Simulation summary

Compound	Space group	Case	Method	Remark	Result
rhombohedral YOF	R-3m	S on O's site	DD-RSH-CAM	-	d_NN(S–O) at q = +6 1.49 Å; magnitude of the S displacement from its lattice site for defect charge +6 1.11 Å; d_NN(S–O) at q = +2 1.65 Å; magnitude of the S displacement from its lattice site for defect charge +2 0.25 Å; d_NN(S–Y) at q = 0 2.51 Å; magnitude of the S displacement from its lattice site for defect charge 0 0.30 Å
HfZrO4	P21	S on O's site, an ordered alloy, on the 2a site with 2 Zr + 1 Hf + 1 O neighbours at a mean 2.21 Å	DFT (r2SCAN)	-	d_NN(S–O) at q = +4 1.59 Å; magnitude of the S displacement from its lattice site for defect charge +4 1.21 Å
quartz (silica)	No. 154	S dopant on an O site (S_{O})	DD-RSH-CAM	-	d_NN(S–O) at q = +2 1.67 Å; magnitude of the S displacement from its lattice site for defect charge +2 1.10 Å; d_NN(S–Si) at q = +1 2.17 Å; magnitude of the S displacement from its lattice site for defect charge +1 0.66 Å; d_NN(S–Si) at q = 0 2.06 Å; magnitude of the S displacement from its lattice site for defect charge 0 0.65 Å
alpha-Ga2O3	R-3c	S on O's site	DD-RSH-CAM	this charge state isn't settled	d_NN(S–O) at q = +6 1.51 Å; magnitude of the S displacement from its lattice site for defect charge +6 1.41 Å; d_NN(S–O) at q = +5 1.51 Å; magnitude of the S displacement from its lattice site for defect charge +5 1.51 Å; d_NN(S–Ga) at q = 0 2.17 Å; magnitude of the S displacement from its lattice site for defect charge 0 0.10 Å
MgO	Fm-3m	S on O's site	DD-RSH-CAM	-	d_NN(S–O) at q = +4 1.64 Å; magnitude of the S displacement from its lattice site for defect charge +4 0.77 Å; d_NN(S–O) at q = +3 1.63 Å; magnitude of the S displacement from its lattice site for defect charge +3 0.59 Å; d_NN(S–Mg) at q = +1 2.32 Å; magnitude of the S displacement from its lattice site for defect charge +1 0.00 Å
cubic SrTiO3	Pm-3m	S on O's site	DD-RSH-CAM	-	d_NN(S–O) at q = +4 1.55 Å; magnitude of the S displacement from its lattice site for defect charge +4 0.09 Å; d_NN(S–Ti) at q = 0 2.26 Å; magnitude of the S displacement from its lattice site for defect charge 0 0.16 Å
wurtzite zinc oxide	No. 186	S dopant on an O site (S_{O})	DD-RSH-CAM	this charge state isn't settled	d_NN(S–O) at q = +2 1.68 Å; magnitude of the S displacement from its lattice site for defect charge +2 0.48 Å; d_NN(S–Zn) at q = 0 2.24 Å; magnitude of the S displacement from its lattice site for defect charge 0 0.04 Å
tetragonal rutile tin dioxide	-	S dopant on an O site (S_{O})	DFT (r2SCAN)	-	d_NN(S–O) at q = +6 1.53 Å; magnitude of the S displacement from its lattice site for defect charge +6 1.74 Å; d_NN(S–O) at q = +4 1.62 Å; magnitude of the S displacement from its lattice site for defect charge +4 1.44 Å; d_NN(S–Sn) at q = 0 2.29 Å; magnitude of the S displacement from its lattice site for defect charge 0 0.48 Å